Task: estimate the r2SCAN on r2SCAN+rVV10 geometries result for a surface Si atom (bonded to 3 O and C; 2.2 Å below the surface's top heavy atom; one of 4 alike) of (101)-oriented α-cristobalite SiO2 with 4.9 × 10¹⁴ surface Si-CH3 groups/cm².
Answer: ground-state q_Bader(Si) 3.13 e and atoms-in-molecules (AIM) charge on Si with the core vacancy present and its charge counted 3.04 e